DFT results

Ti$_{3}$TaC$_{2}$N$_{2}$ (R$\bar{3}$m), +0.75% biaxial strain in the (10-10) plane
functional: GFN1-xTB (tight binding)
volume: 9 Å³/atom

MoAu$_{5}$ (P$\bar{6}$2m), +1% biaxial strain in the (0001) plane
functional: EAM (force field)
volume: 17 Å³/atom